DFT results

With r²SCAN, we obtain for AgRuO3 (R-3c) a largest atomic moment of 1.22 μB, a magnetisation of 0.00 T and a lead of parallel spins over the best other order of -97 meV per magnetic atom.
Calculations on tetragonal Cd1 Ce2 N2 Se2 (No. 137) with r2SCAN+rVV10 yield a formation energy of -1.58 eV/atom.
Calculations on rhombohedral Ag3 S2 Tl1 (No. 166) with HSE06 yield a computed least direct gap of 1.37 eV, a density of 5.31 g/cm³ and an energy above competing phases of 48 meV/atom.
With r²SCAN, we obtain for cubic Ba1 Cu3 P3 (No. 223) a formation energy of -0.47 eV/atom.
With r2SCAN+rVV10, we obtain for Ag2SnTe2 (P63/mmc) a formation energy of -0.13 eV/atom.
Calculations on Sr2Lu6O11 (P1) with r²SCAN yield a density of 8.96 g/cm³, an energy above competing phases of 46 meV/atom and a cohesive energy of 6.85 eV/atom.
With rev-vdW-DF2, we obtain for monoclinic F6 Ge1 K2 Sn1 (No. 6) a formation energy of -2.59 eV/atom.
With r²SCAN, we obtain for tetragonal As2 Cu1 K1 Mn1 (No. 119) a formation energy of -0.45 eV/atom.
Calculations on orthorhombic Ca1 Fe3 O5 (No. 63) with PBEsol+DMFT at 600 K yield a magnetic ions' share of the states at the poorer edge of that gap of 39 %.
With r²SCAN, we obtain for monoclinic Cr1 S4 V1 (No. 12) a computed band gap of 0.88 eV.
With PBE, we obtain for hexagonal tungsten monoboride (No. 187) a density of 14.01 g/cm³, an energy above competing phases of 456 meV/atom, a cohesive energy of 7.24 eV/atom and a states at Fermi level of 0.88 per eV per atom. When WB (tetragonal, I41/amd) is measured, the density is 15730 kg/m³ and the cohesive energy is 7.73 eV per atom (atomization energy from thermochemical data at 298 K).
With r2SCAN with independent particles and HSE06's gap, where absorption reaches 1 per μm, we obtain for monoclinic Ba2 H5 Ir1 (No. 9) (gap: HSE06, wavelength: 589, thickness: 500) (remark: by direct transitions alone, 0.10 eV above the indirect gap) a photon energy at which absorption reaches 1 per μm of 1.11 eV.